gaseous SiMe3(NMe2), name: (dimethylamino)trimethylsilane (DMATMS)
functional: binary-encounter-Bethe (BEB) theory on Hartree-Fock orbitals with an ωB97M-V threshold
remark: not checked against measurements
maximum total electron ionization cross section σ_max: 19.7 Å²
electron energy at the ionization cross section maximum: 74 eV

clean Mo(110), trimethylindium adsorbed on a full inhibitor layer of aniline (bound by aniline → C6H6N* + ½ H2; 2.6 per nm²), slab cell with a surface area of 1.54 nm²
functional: r²SCAN+rVV10
remark: not checked against measurements
non-dissociative adsorption energy (negative if bound): -0.81 eV

second transition state in the aqueous cleavage of the Si-Si bond of SiF-Si across the dimer of a nine-atom cage cut from Si(100) and capped with H (a cluster model of silicon) by HF, 3 further explicit waters, etchant at 1 mol/L, associative path; at this point: Si-Si breaks
functional: B3LYP-D4/C-PCM
Si–Si distance to the leaving group: 3.386 angstrom
imaginary frequency magnitude: 97 cm^-1

gas-phase reaction GeBr3 → GeBr2 + Br
functional: a collision-limit estimate on r²SCAN-D4//PBE0-D3(BJ)
remark: not checked against measurements
common logarithm of an upper bound on the high-pressure-limit rate constant in s⁻¹ at 200 °C: -1.7
common logarithm of an upper bound on the high-pressure-limit rate constant in s⁻¹ at 300 °C: 1.5
common logarithm of an upper bound on the high-pressure-limit rate constant in s⁻¹ at 400 °C: 3.7

unsupported 6-cation-layer (001) slab cleaved from ferroelectric o-ZrO2 (Pca21), polar axis ∥ c, HCl coverage of 1 per 27 Å² cell on each face, face signs from as-cut P
functional: LDA on r²SCAN+rVV10 geometries
remark: not checked against measurements; the film left that phase as it relaxed, and what it became depends on the search
slab energy in excess of the bulk crystal and free HCl at 0 K, divided by the total area of both surfaces: 0.660 J/m2
formation energy relative to monoclinic P21/c bulk and gas-phase HCl at 0 K: 223.3 meV per cation

HfO2, polar orthorhombic Pca21 structure, O sublattice 6.25% vacant with no charge compensation, polarization flipped uniformly in a stress-free Hf32O60 cell, polar layers and nonpolar spacers trading roles
functional: HSE06 on r²SCAN+rVV10 geometries
remark: not checked against measurements
polarization switching barrier: 68.2 meV per formula unit

W(110) with a terrace Cl density of 5.3 per nm², etch step *WCl5 + *Cl → WCl6(g) (the W is an adatom, and takes Cl from the terrace), A = 1.13 nm² per surface cell
functional: r²SCAN+rVV10
W-Cl separation at the saddle point (bond formed in the reaction): 2.70 angstrom
W–Cl distance at the saddle point, shorter of two bonds broken by the reaction: 4.14 angstrom
r‡(W-Cl), longer of two cleaved bonds: 4.42 angstrom
lower bound on the imaginary-mode wavenumber of the transition state: 46 cm^-1

L12 Al3Sc, Si-for-Sc substitution
functional: GGA-PBEsol
remark: not checked against measurements
relaxation volume: -0.8 Å3
dE_f/dε for biaxial strain in the (001) plane, tension positive: 7 meV/%
dE_f/dε (uniaxial stress ∥ [100], tensile ε > 0): 3 meV/%

an antiparallel bilayer of PtSe2 in AbC AcB stacking, under a vertical pressure of 2 GPa, sites lettered from the bottom, anions in capitals
functional: rev-vdW-DF2 with spin-orbit coupling
remark: not checked against measurements
E_VBM − E_vac (top-side vacuum, k at 0.21 of Γ→K): -5.030 eV
fraction of the VBM probability density in layer 1 from the bottom: 54 %
fraction of the VBM probability density in layer 2 from the bottom: 46 %
conduction band edge at a fraction 0.50 of the Γ→M path, referenced to the vacuum level above the slab: -4.711 eV
layer 1 contribution to the CBM (layers counted from the bottom): 43 %
layer 2 contribution to the CBM (layers counted from the bottom): 57 %

VSi2 (vanadium silicide) (P6_222, no. 180), suspended 0.46 nm diameter [2-1-10]-oriented nanowire, wire stoichiometry V2Si4, 6 atoms in the 1D unit cell
functional: PBEsol on rescaled r²SCAN geometries
remark: this method missed its lab check on elements' work functions; counted from a Fermi level inside its gap
work function: 4.47 eV

Si(110) with H termination away from the reaction site, reaction In(CH3)3(g) → In(CH3)2* + CH3* (dissociative adsorption) at two bonded surface atoms (bare Si and bare Si), lateral cell area of 1.25 nm²
functional: HSE06-D3(BJ)//r²SCAN+rVV10 with a CCSD(T) cluster correction
remark: not checked against measurements
ΔE_ads before reaction (negative if bound): -0.83 eV
reaction energy from separated reactants to product: -3.30 eV

intermetallic LaCu2Sn2 (P4/nmm, no. 129), after r2SCAN structural relaxation
functional: r²SCAN + spin-orbit coupling + Boltzmann transport with a constant mean free path
remark: the same calculation in r2SCAN missed its lab check
apparent carrier density 1/(e·abs(⟨RH⟩)) at 295 K: 1.49 ×10²² cm⁻³
ratio of Hall mobility to mean free path (in nm) at 295 K: 2.33 cm2/V·s

calcium-doped ZrO2 in the polar Pca2_1 phase, Ca on 3.12% of cation sites with compensating V_O on 1.56% of O sites, film orientation (111), biaxial strain +1%, one Zr31CaO63 SQS, switching path: uniform, polar ↔ spacer layer swap
functional: GGA-PBEsol
remark: not checked against measurements
polarization switching barrier: 36.5 meV per formula unit
energy of the switched state relative to the initial state, with the dopant sites unchanged: 15.0 meV per formula unit
c-axis spontaneous polarization, half the polarization change on switching: 47.8 μC/cm2

the gas-phase ion-pair formation e⁻ + CBrI2 → CBrI⁺ + I⁻ + e⁻
functional: r²SCAN-D4//ωB97X-D3(BJ)
remark: not checked against measurements
thermodynamic threshold energy at 0 K: 7.15 eV

a-In–Ga–Zn–O with cation ratio In:Ga:Zn = 3:2:1, O atom (bonded to 3 In and 1 Zn; 3.95 Å from the defect) at an O vacancy holding two H (charge +2; as one H on metal and a hydroxyl; the missing O was bonded to 2 In, 1 Ga and 1 Zn; nearest metals Ga at 1.9 Å, Zn at 2.4 Å, In at 2.7 Å, In at 3.0 Å and In at 3.7 Å)
functional: LAK on r²SCAN geometries
remark: such values missed their lab check; a learned potential made the glass
NQCC C_Q for ¹⁷O: 1.64 MHz

amorphous Si2N2O (1.7 NH2/nm², 3.4 OH/nm², 3.4 NH/nm²), reaction Ru(tmm)(CO)3 → Ru(tmm)(CO)2* + CO (Ru(tmm)(CO)3 = tricarbonyl(trimethylenemethane)ruthenium), 1.18 nm² surface unit cell, gas-phase pressure of 10 Pa
functional: transition-state theory on rev-vdW-DF2//r²SCAN+rVV10
remark: this method missed its lab check on sticking probabilities; its edge-sharing tetrahedra may be unusually reactive; one patch of a glass that a learned potential made; the slab has a lower form; with estimated vibrations
common logarithm of the net per-site reaction rate in s⁻¹ at 150 °C, competition from other reactions ignored: -13.0
common logarithm of the net per-site reaction rate in s⁻¹ at 250 °C, competition from other reactions ignored: -10.5
common logarithm of the net per-site reaction rate in s⁻¹ at 350 °C, competition from other reactions ignored: -8.8
common logarithm of the net per-site reaction rate in s⁻¹ at 450 °C, competition from other reactions ignored: -7.6

elementary step cyclo[C(C(C)(CH2))CCHC(CH2)CHCH]* -> cyclo[C(C(C)(CH2))CCC(CH2)CHCH]* + H* on the Ru(10-15) surface
functional: harmonic transition-state theory on rev-vdW-DF2
remark: this method missed its lab check on barriers
log10 of the rate constant of the forward reaction in s⁻¹ at 200 °C: 9.6
log10 of the rate constant of the forward reaction in s⁻¹ at 300 °C: 10.3
log10 of the rate constant of the forward reaction in s⁻¹ at 400 °C: 10.7
log10 of the backward rate constant in site⁻¹ s⁻¹ at 300 °C and unit coverages: 7.2

zinc-blende GaAs (F-43m), H on As's site, charge +2, H relaxed off the site, no free-carrier scattering, 1e20 defects/cm³
functional: r²SCAN + T-matrix and Boltzmann transport
remark: this method missed its lab check on dopants that give free carriers; the defect's scattering is probably a little low; rough, as an atom is too loosely held to be harmonic
mean defect-induced phonon scattering rate at 0.5 THz: 0.50 ns⁻¹
mean defect-induced phonon scattering rate at 1 THz: 12 ns⁻¹
mean defect-induced phonon scattering rate at 1.5 THz: 110 ns⁻¹
mean defect-induced phonon scattering rate at 2 THz: 120 ns⁻¹
mean defect-induced phonon scattering rate at 3 THz: 97 ns⁻¹
mean defect-induced phonon scattering rate at 4 THz: 74 ns⁻¹

InGaZnO4 (indium gallium zinc oxide) (P2/m, no. 10), defect pair of an Al-for-Zn substitution and interstitial O, Ga and Zn ordered in rows, charge 0, spin 1/2, about C1 symmetry, nucleus: O with 2 Ga at 1.83 to 1.88 Å and 2 Zn at 2.05 to 2.25 Å, 2.49 Å from the atom with the most spin
functional: r²SCAN on HSE06 geometries
remark: this charge is never the stable one; in a test radical the isotropic part was over 25% off the all-electron value
¹⁷O isotropic hyperfine coupling constant: -21.1 MHz
anisotropic ¹⁷O hyperfine coupling constant b (A∥ = a + 2b): -5.10 MHz

interstitial N at the (101) twin boundary in MnP-type NiSi, 0.99 solute atoms per nm²
functional: LAK + Landauer transport
remark: the same calculation in r2SCAN missed its lab check on pure metals' clean boundaries; a lower structure may exist; may not be converged
solute contribution to the specific grain boundary resistance: 0.63 fΩ m²
areal resistance: 2.38 fΩ m²
mean probability of electron backscattering at the interface: 59.5 %
ballistic Landauer conductance per unit area: 0.2500 ×10¹⁵ S/m²

aminated monoclinic HfO2(001), with 3.8 bridging NH2 and 3.8 bridging OH per nm², band of the antisymmetric N-H stretch of NH2 bonded to two Hf (4 modes per cell), A_cell = 1.1 nm²
functional: GGA-PBEsol
remark: not checked against measurements
per-cell infrared absorption intensity for light polarized normal to the surface: 7.6 km/mol

YAG (Y3Al5O12), Zr-for-Al substitution, 16a site, 6-fold coordinated by O, average neighbour distance 1.92 Å, with elemental reservoirs
functional: HSE
remark: a lower state may be missing; a hybrid suits this metal reservoir poorly; not checked against measurements
ΔHf (EF = E_VBM + Eg/2): -1.22 eV
equilibrium charge state for a mid-gap Fermi level: 1 e
formation energy at the VBM for charge state +1: -4.36 eV
formation energy at the VBM for charge state 0: 1.48 eV
formation energy at the VBM for charge state -1: 7.49 eV

non-polar orthorhombic (Pbcn) HfO2 with Al on 12.5% of the cation sites and compensating vacancies on 3.12% of the O sites, with the dopants clustered on neighbouring sites, Hf28Al4O62 supercell, cell shape and volume relaxed to zero stress
functional: r²SCAN+rVV10
remark: not checked against measurements
shortest axis of the pseudocubic unit cell: 4.880 angstrom
intermediate pseudocubic lattice parameter: 5.135 angstrom
largest pseudocubic lattice parameter: 5.608 angstrom

LaF3(0001), reaction La(CH3)2* + F* + CH4(g) → La(CH3)3* + HF(g) at a top La atom (originally bonded to 9 F), 1.33 nm² cell
functional: r²SCAN+rVV10
remark: not checked against measurements
reaction energy for uptake of the ligand: 3.51 eV